Formula; Space group; Case; Functional; Remark; Result
Cu₅Au₅Sn₂; P2; -; HSEsol; -; calculated E_gap 0.0 eV
ordered Hf₀.₅Ti₀.₅GeO₄; C2/m; -; MACE-MPA-0 (machine-learned potential); -; "VRH shear modulus G 106.6 GPa; VRH Young's modulus 270.4 GPa; Poisson's ratio (Voigt–Reuss–Hill average) 0.268; polycrystalline longitudinal sound velocity 7.210 km s⁻¹; polycrystalline transverse sound velocity 4.060 km s⁻¹; θD^el 610.5 K"
Cu3AuZn; C2/c; -; HSE06; -; N(E) within ~0.2 eV of EF 0.240 states/eV per atom
DyPtSb; I4̄m2; -1% uniaxial strain along [001]; PBEsol+SOC; -; total magnetic moment per atom 0.0 Bohr magnetons per atom
AuGaClBr₃; P1; -; PBEsol; -; electron band mass 0.48 m0
ScCuS₂O₈; C2/m; -; PBEsol; -; optical transition energy (median) 9.639 eV
Sc5GaP6; P4/mmm; -; PET-OMAD-S (machine-learned potential); -; "VRH shear modulus G 46.76 GPa; VRH Young's modulus 120.5 GPa; stiffness matrix element C11 172.2 GPa; stiffness matrix element C12 91.07 GPa; stiffness matrix element C13 35.73 GPa; stiffness matrix element C33 189.6 GPa"
IrCo₆Ni₅; Cmmm; -; PBEsol+DMFT; -; "max. long-lived d moment (PM state) 1.054 Bohr magnetons; highest instantaneous on-site magnetic moment of the d electrons 1.695 Bohr magnetons; quasiparticle mass renormalisation 2.543"
LaPt₄Ag; F4̄3m; -; HSE06; -; "Poisson's ratio (Voigt–Reuss–Hill average) 0.319; polycrystalline longitudinal sound velocity 4.109 km s⁻¹; polycrystalline transverse sound velocity 2.118 km s⁻¹; θD^el 267.2 K"
VCu3; Pmmn; -; PBEsol; -; volume 12 Å^3/atom
ordered Sr₀.₅Ca₀.₅Mg₂Al₂N₄; P1; +2.25% biaxial strain in the (001) plane; HSE06; -; volume 12 Å^3/atom
La₂Rh₄PtBi₃; P4̄m2; -; PBEsol; -; "stiffness matrix element C33 152.1 GPa; stiffness matrix element C44 31.90 GPa; Poisson's ratio (Voigt–Reuss–Hill average) 0.386; polycrystalline longitudinal sound velocity 3.637 km s⁻¹; polycrystalline transverse sound velocity 1.568 km s⁻¹; θD^el 189.4 K"
Zr₄NiGa; P4/mcc; -; PET-OMat-S (machine-learned potential); -; volume 19 Å^3/atom
ZrMn₄In; F4̄3m; spins tetrahedral; LDA; -; total magnetic moment per atom 0.0 Bohr magnetons per atom
Ti₂CoPd₂Si₄; P3̄m1; +0.8% uniaxial strain along [11-20]; r2SCAN; -; "cell parameter a 4.023 Å; lattice parameter c 9.859 Å; D_calc 5.734 g cm⁻³; nearest-neighbor distance averaged over all atoms 2.411 Å; minimum distance from Ti to its nearest neighbors 2.340 Å; distance from titanium to the furthest atom in its first coordination sphere 2.523 Å"
In2GaS; Cmcm; -3% biaxial strain in the (010) plane, other dimensions held; r2SCAN+SOC; -; N(E) within ~0.2 eV of EF 0.313 states/eV per atom
CaPbAl₂O₅; Cm; -; PBEsol; -; Pb-site bond length averaged over the 8 nearest neighbours 2.616 Å
BaMg₂Ag₃; P4/mmm; -; AM05; doubtful; N(E) within ~0.2 eV of EF 0.437 states/eV per atom
VPt₄Si₅; P3m1; -; vdW-DF-C09; -; N(E) within ~0.2 eV of EF 0.385 states/eV per atom
FeCo₃Si₂; C2/m; -; LDA; -; total magnetic moment per atom 0.6 Bohr magnetons per atom
Ag₂PbMo₂O₈; R3̄m; -; HSE06; -; calculated direct gap Eg,dir 3.893 eV
KLaZrSnO₆; P4̄2c; -; PBEsol; doubtful; hole effective mass mh* harmonically averaged over directions 1.544 m0
MnNi₇; Im3̄m; -; PBEsol; -; "N(E) within ~0.2 eV of EF 1.533 states/eV per atom; spin polarisation in the vicinity of the Fermi level -46.49 %; maximum atom-resolved spin moment 3.224 Bohr magnetons"
HfZr₂VN₄; C2; no spin; HISS; -; volume 11 Å^3/atom